Simulation summary

- (110) C1 Ta2 Zr1 surface in Cmmm, terminated by half a plane of Zr, with Ta beneath: DFT (r2SCAN) surface energy 2.70 J/m2
- RbNa2TmF6 in R3: r2SCAN with HSE06 band edges (remark: only lower bounds) p type limit above valence band 1.07 eV
- (001) Ir1 Sn1 Y1 surface in Pnma, Y-terminated, with Ir beneath: DFT (r2SCAN) surface energy 1.44 J/m2
- (30-1) La1 S6 Y3 surface in P21/m, S-terminated, with 2 S beneath, from the bulk band edges: DFT (r2SCAN) electron affinity 4.84 eV
- O3 Sn2 in R-3, hydrogen interstitial defect: r2SCAN+rVV10 with HSE06 band edges emission width at 300 K (electron capture at charge 0) 0.51 eV
- (100) spinel MnFe2O4 surface in Fd-3m, terminated by half a plane of Mn, with 2 O beneath, from the bulk band edges: hybrid DFT (HSE06) ionization energy 5.44 eV
- Al2 C1 S1 in P-4m2, aluminum-site iron, Δμ at the growth limit of lowest defect ΔHf: r2SCAN with HSE06 band edges formation energy with Fermi level at valence band top (charge +3) 2.26 eV, formation energy with Fermi level at valence band top (charge +2) 1.27 eV, formation energy with Fermi level at valence band top (charge +1) 1.41 eV, formation energy with Fermi level at valence band top (charge 0) 2.21 eV, formation energy with Fermi level at valence band top (charge -1) 3.77 eV
- Ca10Bi4O3 in I4/mmm, (101) surface, ending in half a plane of CaO over Ca: r2SCAN+rVV10 work function 2.67 eV
- Au2 Hf1 Zr1 in P4mm: DFT (r2SCAN) volume 19.6 Å³/atom
- half-Heusler TiNiSn, neutral titanium vacancy, Ti-rich chemical potentials: DFT (r2SCAN) unrelaxed formation energy 4.23 eV, change of net moment 2 μB
- Cd1 Mg1 Te2 in Pmn21, magnesium-site nickel, Δμ at the growth limit of lowest defect ΔHf: r2SCAN+rVV10 with HSE06 band edges formation energy with Fermi level at valence band top (charge +2) 1.41 eV, formation energy with Fermi level at valence band top (charge +1) 0.78 eV, formation energy with Fermi level at valence band top (charge 0) 0.93 eV, formation energy with Fermi level at valence band top (charge -1) 2.45 eV, formation energy with Fermi level at valence band top (charge -2) 5.20 eV
- Al1 P1 Se1 Zn1 in R3m, aluminum vacancy: hybrid DFT (HSE06) transition level above valence band (-1/-2) 1.40 eV, transition level below conduction band (-1/-2) 1.51 eV, transition level above valence band (-2/-3) 1.88 eV, transition level below conduction band (-2/-3) 1.03 eV